bare Si(100), with buckled dimers (p(2×2)), N atom (in C4H13N2Si; bonded to 2 C and Si) of reacted SiH(NMe2)3 (split into C4H13N2Si (on Si) and C2H6N (on Si)), coverage 0.85 per nm² by PBEsol ΔSCF on r2SCAN+rVV10 geometries (remark: not checked against measurements; other products may be lower) → N 1s XPS chemical shift vs. gas-phase SiH[N(CH3)2]3 (N bonded to 2 C and Si) 0.38 eV